PBE0-D3(BJ)//ωB97X-D3(BJ) run on the gas-phase dissociative electron attachment e⁻ + CrO(OH) → CrO + OH⁻ (remark: not checked against measurements) finished: 0 K thermochemical limit for the reaction = 2.80 eV
r²SCAN+rVV10 run on layered hexagonal GaN with buckling suppressed by constraint, unstrained finished: effective coordination number around Ga = 3.4, d_mean(Ga), bond length = 1.932 Å, effective coordination number around N = 3.4, d_mean(N), bond length = 1.932 Å
transition-state theory on CCSD(T)//PBE0-D3(BJ) run on gas-phase reaction BCl2(OiPr) → BHCl2 + Me2CO (remark: not checked against measurements) finished: log10 of the HPL rate constant k∞ in s⁻¹ at 200 °C = -10.8, log10 of the HPL rate constant k∞ in s⁻¹ at 300 °C = -6.6, log10 of the HPL rate constant k∞ in s⁻¹ at 400 °C = -3.6
rev-vdW-DF2 run on reaction IrCp(CO)2* → Ir(CO)2* + (Cp)* on Si-terminated IrSi(011) (axes b < a < c) (remark: this method puts whole depositions too far uphill) finished: ΔE_rxn (species adsorbed separately) = -1.02 eV
one-shot HSE06 on r²SCAN+rVV10 orbitals and geometries run on slab model of the cubic HfO2 (111) surface (Fm-3m, free-standing, 5 cation layers), H2O uptake: 4 per 44 Å² per face (remark: the same calculation in r2SCAN+rVV10 missed its lab check; the film left that phase as it relaxed, and what it became depends on the search; the bare film was held to its symmetry) finished: energy of adsorption on the initially bare film, per H2O (negative when energetically favoured) = -1.076 eV
transition-state theory on optB88-vdW//r²SCAN+rVV10 run on disordered RuO2 layer on Ru(0001), with 3.8 OH per nm² (a model of ruthenium's native oxide), tricarbonyl(trimethylenemethane)ruthenium adsorbed, 1.57 nm² cell, gas at 10 Pa (remark: not checked against measurements; includes a change of the surface's moments; its electronic state is in doubt; one patch of a glass that a learned potential made; the adsorbed molecule has a nearly broken bond) finished: log10 θ_eq of the intact molecule at 250 °C, neglecting reactions = -8.7
r2SCAN run on zinc(II) oxide, substitutional vanadium on the Zn site, charge +3, atom: Zn with 4 O at 1.92 to 2.23 Å, 3.3 Å from the defect finished: net Bader charge on Zn in the ground state = 1.28 e, change in Zn Bader charge relative to the perfect crystal = 0.01 e
r²SCAN-D4//ωB97X-D3(BJ) run on TaF5···CH3CH(CH3)OH reactant complex on the gas-phase protonolysis pathway to Ta(CH3CH(CH3)O)F4 + HF, multiplicity: singlet (remark: not checked against measurements) finished: ΔH(298 K) relative to separated reactants = -111.5 kJ/mol
RPBE//rev-vdW-DF2 run on H2 adsorbed on the (110) facet of tetragonal-phase MoSi2 terminated by molybdenum and silicon (remark: the same calculation in rev-vdW-DF2 missed its lab check) finished: ΔE_ads (negative for stable adsorption) = -0.38 eV
rev-vdW-DF2 run on breakup of surface-bound CCHCHCHC into adsorbed CHCHCHC and a C adatom on the (111) face of rhodium already carrying 4.0 nitrogen atoms per square nanometer, in-plane cell area 1.01 nm² finished: length of the breaking C-C bond at the TS = 2.38 Å, rigid-slab imaginary frequency at the first-order saddle point, given as a positive number = 124 cm-1, q_ads(TS), net Bader charge = -0.63 e, ΔZPE‡ (forward) = -0.06 eV
transition-state theory on rev-vdW-DF2//r²SCAN+rVV10 run on clean tungsten (110) surface, reaction HfCp2Me2 → Hf(C5H5)2Me* + Me* (HfCp2Me2 = bis(cyclopentadienyl)dimethylhafnium) at a full inhibitor layer of acetylacetone (enol) (bound by Hacac → C5H7O2* + ½ H2; 2.7 per nm²), less one molecule per cell,, 10 Pa gas pressure, 1.48 nm² cell (remark: not checked against measurements; no saddle was found; the product can fall back, so it assumes a further step that takes 1 s; the products lie above the transition state; with estimated vibrations) finished: log10(net TOF / s⁻¹) at 150 °C, without competing reactions = -11.4, log10(net TOF / s⁻¹) at 250 °C, without competing reactions = -9.3, log10(net TOF / s⁻¹) at 350 °C, without competing reactions = -9.9
optB88-vdW//rev-vdW-DF2 run on CF2O* on Ir(211) (remark: the same calculation in rev-vdW-DF2 missed its lab check on binding energies) finished: harmonic Gibbs free energy of adsorption at 10 Pa and 200 °C = 0.14 eV, harmonic Gibbs free energy of adsorption at 10 Pa and 300 °C = 0.39 eV, harmonic Gibbs free energy of adsorption at 10 Pa and 400 °C = 0.64 eV
ωB97M-V/SMD//B3LYP-D4 run on the aqueous cleavage of the Si-O bond of Si(OH)3-OAs(OH)2 (a cluster model of arsenic-doped oxide) by water (helped by H3PO4), 3 further explicit waters, etchant at 1 mol/L, associative path (remark: this method missed its lab check) finished: ΔE_elec of the reactant complex vs. separated reactants = -45.6 kJ/mol, E_el(TS1, Si-O formation) − E_el(separated reactants) = -8.6 kJ/mol, electronic energy change from the separated reactants to the first intermediate (adduct) = -16.5 kJ/mol, second-step (H transfer) transition-state electronic energy relative to the reactants at infinite separation = 3.8 kJ/mol, electronic energy of the adduct intermediate IM2 with respect to the separated reactants = -4.1 kJ/mol, electronic energy of the third transition state relative to the separated reactants (Si-O breaks and 2 H transfers) = 0.8 kJ/mol
HISS run on H interstitial near the Si(110) interface with SiO2, 5.2 Å deep in the amorphous SiO2 measured from interface #2, number of bonds: 1 to O for charge +1 e, 1 to Si for charge -1 e (remark: one site in one model; a metastable level in HSE06; a lower state of another sort isn't counted; the same calculation in HSE06 missed its lab check) finished: thermodynamic transition level ε(0/-1) relative to the Si valence band maximum = 0.96 eV
r²SCAN+rVV10//rev-vdW-DF2 run on the reaction Ti(CH2)(CH3)* → Ti(CH3)* + CH2* on Al-terminated Al3Ti(110) (remark: this method puts whole depositions too far uphill; may include the slab's own magnetism) finished: ΔE_rxn (species adsorbed separately) = 0.56 eV
DLPNO-CCSD(T)/CBS//B3LYP-D4 plus ωB97M-V/SMD solvation run on the aqueous cleavage of the Si-Si bond of Si(SiH3)(OH)2-SiH3 (a cluster model of silicon) by NH2O⁻, 3 further explicit waters, etchant at 1 mol/L, associative path (remark: this method missed its lab check) finished: maximum Gibbs energy rise from the reactants or any minimum to a later transition state at 25 °C = 37.1 kJ/mol, log10 of the pseudo-first-order Eyring rate constant per bond in s⁻¹ at 25 °C and 1 mol/L etchant = 6.3
r²SCAN+rVV10 run on clean ruthenium (0001) surface, inhibitor layer of (3-aminopropyl)triethoxysilane (bound by APTES → SiC9H22NO3* + ½ H2), A = 1.57 nm² per cell (remark: this method missed its lab check on layers' densities and losses) finished: θ_sat, until sites run out or further molecules gain over 2.0 eV less than the first = 1.3 molecules per nm²
r²SCAN+rVV10 run on otherwise H-terminated Si(110), reaction SiH2Cl2(g) → SiH2Cl* + Cl* (dissociative adsorption) at two bonded surface atoms (bare Si and bare Si), A = 1.25 nm² per surface cell finished: d_Si-Si (new bond, final state) = 2.36 Å, bond distance of the new Cl-Si bond in the product state = 2.08 Å
r²SCAN on r²SCAN+rVV10 geometries run on hydroxylated α-Al2O3(0001) surface with 15.3 bridging OH groups per nm², Si atom (in C3H9Si; bonded to 3 C, and to O of the surface) of the adsorbed product of the step O-H* + SiMe3Cl → O-SiMe3* + HCl, surface coverage 0.73 nm⁻² (remark: the product may have lower forms) finished: Si Bader charge (ground state) = 2.91 e, net Bader charge of the core-ionized silicon atom, core-hole charge included = 2.22 e, increase in the adsorbate's Bader electron population with the core hole (an overestimate of the charge transfer) = 0.26
r²SCAN+rVV10 on r²SCAN geometries run on extra La atom in H-free amorphous silicon oxycarbide with 9% C, charge state 0, averaged over the lowest-energy site in each cell (remark: not checked against measurements; the glass is a bond-switching model) finished: solution energy relative to bulk La = -0.90 eV, solution energy with a gas-phase La atom as reference = -5.12 eV
HSE06-D3(BJ)//r²SCAN+rVV10 with a CCSD(T) cluster correction run on H-covered Si(001)-2×1, reaction H(g) + H* → H2(g) (abstraction by a radical) at a surface Ge atom next to Ge, 2.36 nm² cell (remark: not checked against measurements) finished: energy of the separated products relative to the separated reactants = -1.40 eV, energy of reaction from isolated reactants to adsorbed products, before any product desorbs = -1.42 eV, desorption energy of the volatile product = 0.03 eV
RPBE//r²SCAN+rVV10 run on Co(0001) slab with an adatom, reaction Co* + Hacac(g) → Co(acac)* + 0.5 H2(g) at the added Co atom (originally bonded to 3 Co), surface area of 1.31 nm² per cell (remark: not checked against measurements; a state may be metastable) finished: reaction energy of the ligand uptake step = -0.54 eV
PBEsol + Landauer transport run on asymmetric Σ3 (441)/(225)[1-10] tilt grain boundary in CsCl-type IrAl (remark: the same calculation in r2SCAN missed its lab check on pure metals' clean boundaries; may not be converged) finished: Sharvin-corrected specific resistance = 7.81 fΩ m², average reflection probability R for electrons incident from the (441) grain = 71.6 %, average reflection probability R for electrons incident from the (225) grain = 72.1 %, Landauer conductance per unit area = 0.09201 ×10¹⁵ S/m²
r²SCAN+rVV10//rev-vdW-DF2 run on tetragonal pentatantalum trisilicide finished: formation enthalpy at 298 K including harmonic vibrational contributions = -0.679 eV/atom